Simulation summary

## La$_4$ScTe$_8$Y$_3$ [R$\bar{3}$m, rhombohedral]
r²SCAN+rVV10 results
mean La Bader volume: 25.0 Å³
mean Y Bader volume: 17.1 Å³
mean Sc Bader volume: 13.3 Å³
mean Te Bader volume: 41.0 Å³

## CdCu$_4$Er [F$\bar{4}$3m, cubic]
r²SCAN results
mean Er Bader volume: 14.8 Å³
mean Cu Bader volume: 14.1 Å³
mean Cd Bader volume: 18.7 Å³

## BaIn2Si2 [Cmcm]
r²SCAN results
mean Ba Bader volume: 29.3 Å³
mean In Bader volume: 28.1 Å³
mean Si Bader volume: 25.6 Å³

## Mn7F16 [R-3]
r²SCAN+U results
mean Mn Bader volume: 9.4 Å³
mean F Bader volume: 14.0 Å³

## Br$_6$CeKNa [P4$_2$nm, tetragonal]
r²SCAN+rVV10 results
mean K Bader volume: 21.3 Å³
mean Na Bader volume: 9.9 Å³
mean Ce Bader volume: 18.8 Å³
mean Br Bader volume: 44.1 Å³

## ordered Hg$_{0.5}$Cd$_{0.5}$Te [P$\bar{4}$m2, tetragonal]
r²SCAN+rVV10 results
mean Hg Bader volume: 29.9 Å³
mean Cd Bader volume: 24.7 Å³
mean Te Bader volume: 42.0 Å³

## Gd$_3$NSe$_3$ [Pnma, orthorhombic]
r²SCAN results
mean Gd Bader volume: 17.3 Å³
mean N Bader volume: 16.1 Å³
mean Se Bader volume: 33.1 Å³

## AlBa$_2$Pd$_2$ [C2/c, monoclinic]
r²SCAN results
mean Ba Bader volume: 28.4 Å³
mean Pd Bader volume: 30.1 Å³
mean Al Bader volume: 19.0 Å³

## BaGe$_4$Ir$_4$La [P4/mmm, tetragonal]
r²SCAN results
mean Ba Bader volume: 25.2 Å³
mean La Bader volume: 20.6 Å³
mean Ir Bader volume: 21.2 Å³
mean Ge Bader volume: 17.2 Å³

## CuPt$_{12}$Zn$_3$ [P4/mmm, tetragonal]
r²SCAN results
mean Pt Bader volume: 16.4 Å³
mean Cu Bader volume: 9.9 Å³
mean Zn Bader volume: 9.7 Å³

## ZnNiPt2O6 [Cmmm]
r²SCAN+U results
mean Zn Bader volume: 9.2 Å³
mean Ni Bader volume: 10.9 Å³
mean Pt Bader volume: 12.8 Å³
mean O Bader volume: 10.1 Å³

## Ni$_2$O$_7$V$_2$ [C2/m, monoclinic]
r²SCAN+U results
mean Ni Bader volume: 9.5 Å³
mean V Bader volume: 6.9 Å³
mean O Bader volume: 13.9 Å³